DFT results

| Crystal | Space group | Method | Formation energy from the elements [eV atom⁻¹] |
|---|---|---|---|
| Al2AuPd8 | Immm | r²SCAN | -0.47 |
| Cs3YAc2S6 | C2/m | r2SCAN+rVV10 | -2.17 |